DFT results

Y<sub>3</sub>IrAl<sub>5</sub> [P-62m] / r2SCAN / ρ: 5.34 g cm⁻³ / formation energy ΔE<sub>cp</sub> relative to the most competing phases: 18 meV/atom / cohesive energy E<sub>c</sub>: 4.89 eV/atom / N(E<sub>F</sub>): 0.35 per eV per atom
molybdenum(III) bromide [P6<sub>3</sub>/mcm] / r2SCAN+rVV10 / ρ: 4.85 g cm⁻³ / formation energy ΔE<sub>cp</sub> relative to the most competing phases: -69 meV/atom / cohesive energy E<sub>c</sub>: 3.38 eV/atom [experiment: density = 4.89 g/cm³ (hexagonal, 298 K)]
BiSc<sub>2</sub>ZrO<sub>4</sub> [P4/mmm] / r2SCAN / ρ: 6.40 g cm⁻³ / formation energy ΔE<sub>cp</sub> relative to the most competing phases: 70 meV/atom / cohesive energy E<sub>c</sub>: 6.53 eV/atom / N(E<sub>F</sub>): 0.07 per eV per atom
TlAgCdSe<sub>2</sub> [I-4m2] / r2SCAN+rVV10 / ρ: 7.63 g cm⁻³ / cohesive energy E<sub>c</sub>: 2.88 eV/atom
disodium hexabromoplatinate [R-3] / r2SCAN+rVV10 / ρ: 4.84 g cm⁻³ / formation energy ΔE<sub>cp</sub> relative to the most competing phases: 6 meV/atom / cohesive energy E<sub>c</sub>: 2.92 eV/atom
SrGeOS<sub>2</sub> [P2<sub>1</sub>2<sub>1</sub>2<sub>1</sub>] / r2SCAN+rVV10 / ρ: 3.54 g cm⁻³ / formation energy ΔE<sub>cp</sub> relative to the most competing phases: -15 meV/atom / cohesive energy E<sub>c</sub>: 4.75 eV/atom [experiment: SrGeOS2 (orthorhombic): density = 3.536 g/cm³ (calculated from X-ray cell)]
LaBiS<sub>3</sub> [Pnma] / PBE / ρ: 5.78 g cm⁻³ / cohesive energy E<sub>c</sub>: 4.45 eV/atom
RhBC<sub>4</sub>N<sub>4</sub> [I-4m2] / r2SCAN / ρ: 2.04 g cm⁻³ / formation energy ΔE<sub>cp</sub> relative to the most competing phases: 391 meV/atom / cohesive energy E<sub>c</sub>: 6.01 eV/atom
Ca<sub>4</sub>NiO<sub>5</sub> [R-3m] / r2SCAN+U / ρ: 3.91 g cm⁻³
NiAuF<sub>6</sub> [R-3] / PBE+U / ρ: 5.58 g cm⁻³
FeAlO<sub>3</sub> [R3c] / r2SCAN+U / ρ: 4.68 g cm⁻³ / formation energy ΔE<sub>cp</sub> relative to the most competing phases: 27 meV/atom
Co3Mn7O16 [Pm] / r2SCAN+U / ρ: 5.09 g cm⁻³ / formation energy ΔE<sub>cp</sub> relative to the most competing phases: -4 meV/atom
Hf<sub>9</sub>Os<sub>3</sub>IrSi [P6<sub>3</sub>/mmc] / r2SCAN / ρ: 14.96 g cm⁻³ / cohesive energy E<sub>c</sub>: 7.27 eV/atom / N(E<sub>F</sub>): 0.523 per eV per atom
Ba<sub>3</sub>Lu<sub>4</sub>O<sub>9</sub> [R3] / PBE / ρ: 7.89 g cm⁻³ / formation energy ΔE<sub>cp</sub> relative to the most competing phases: -13 meV/atom / cohesive energy E<sub>c</sub>: 6.33 eV/atom
tricalcium dinitride [P-3m1] / r2SCAN+rVV10 / ρ: 2.91 g cm⁻³ / formation energy ΔE<sub>cp</sub> relative to the most competing phases: 78 meV/atom / cohesive energy E<sub>c</sub>: 4.17 eV/atom [experiment: Ca3N2 (Ia-3): density = 2.63 g/cm³ (given as specific gravity)]
lanthanum cobaltate [P-1] / r2SCAN / ρ: 7.18 g cm⁻³ / cohesive energy E<sub>c</sub>: 5.99 eV/atom [experiment: LaCoO3 (R-3c): density = 7280 kg/m³ (298 K, theoretical density from lattice constants)]
NaLiSiF6 [P-31c] / PBE / ρ: 2.65 g cm⁻³ / formation energy ΔE<sub>cp</sub> relative to the most competing phases: -7 meV/atom / cohesive energy E<sub>c</sub>: 4.69 eV/atom
AsHF<sub>6</sub> [P1] / r2SCAN+D4 / ρ: 3.35 g cm⁻³ / formation energy ΔE<sub>cp</sub> relative to the most competing phases: -20 meV/atom
Fe(OH)Cl [P6<sub>3</sub>mc] / r2SCAN+rVV10 / ρ: 3.54 g cm⁻³ / formation energy ΔE<sub>cp</sub> relative to the most competing phases: 47 meV/atom / cohesive energy E<sub>c</sub>: 4.02 eV/atom
K<sub>3</sub>Au<sub>3</sub>As<sub>2</sub> [R-3m] / r2SCAN+rVV10 / ρ: 6.66 g cm⁻³ / cohesive energy E<sub>c</sub>: 3.08 eV/atom
CuAl2-type titanium dinitride / r2SCAN / ρ: 5.10 g cm⁻³ / cohesive energy E<sub>c</sub>: 5.66 eV/atom / N(E<sub>F</sub>): 0.13 per eV per atom
zirconium(I) bromide [P4/nmm] / PBE / ρ: 5.23 g cm⁻³ / formation energy ΔE<sub>cp</sub> relative to the most competing phases: 270 meV/atom / cohesive energy E<sub>c</sub>: 4.53 eV/atom / N(E<sub>F</sub>): 0.98 per eV per atom
Li2ZnCr2O8 [P-4] / PBE / ρ: 2.72 g cm⁻³ / formation energy ΔE<sub>cp</sub> relative to the most competing phases: 32 meV/atom / cohesive energy E<sub>c</sub>: 4.74 eV/atom
KNi<sub>2</sub>O<sub>4</sub> [R-3m] / r2SCAN+U / ρ: 4.19 g cm⁻³
LiInH<sub>4</sub> [I-4] / r2SCAN / ρ: 2.00 g cm⁻³ / formation energy ΔE<sub>cp</sub> relative to the most competing phases: 135 meV/atom / cohesive energy E<sub>c</sub>: 2.24 eV/atom
SmGaSb<sub>2</sub> [C222<sub>1</sub>] / r2SCAN / ρ: 7.34 g cm⁻³ / formation energy ΔE<sub>cp</sub> relative to the most competing phases: 84 meV/atom / N(E<sub>F</sub>): 0.21 per eV per atom [experiment: density = 7.467 g/cm³ (orthorhombic, single crystal, calculated from lattice parameters, X-ray)]
BC<sub>4</sub> [R-3m] / PBE / ρ: 3.22 g cm⁻³ / formation energy ΔE<sub>cp</sub> relative to the most competing phases: 300 meV/atom / cohesive energy E<sub>c</sub>: 7.27 eV/atom / N(E<sub>F</sub>): 0.15 per eV per atom
Sn2P2Se6 [C2/m] / optB86b-vdW / ρ: 4.58 g cm⁻³ / formation energy ΔE<sub>cp</sub> relative to the most competing phases: 51 meV/atom [experiment: Sn2P2Se6 (phase not stated): density = 4.99 g/cm³ (monoclinic)]
RbAlGe2O6 [Cmcm] / r2SCAN+rVV10 / ρ: 4.17 g cm⁻³ / formation energy ΔE<sub>cp</sub> relative to the most competing phases: 40 meV/atom / cohesive energy E<sub>c</sub>: 5.26 eV/atom
ScNiSi<sub>2</sub> [Cmcm] / PBE / ρ: 4.43 g cm⁻³ / formation energy ΔE<sub>cp</sub> relative to the most competing phases: 0 meV/atom / cohesive energy E<sub>c</sub>: 5.24 eV/atom / N(E<sub>F</sub>): 0.40 per eV per atom
MgFeNi2Sb2 [I-42d] / r2SCAN / ρ: 7.04 g cm⁻³ / formation energy ΔE<sub>cp</sub> relative to the most competing phases: 22 meV/atom / cohesive energy E<sub>c</sub>: 3.75 eV/atom / N(E<sub>F</sub>): 0.19 per eV per atom
V2F5 [P21/c] / r2SCAN+U / ρ: 3.86 g cm⁻³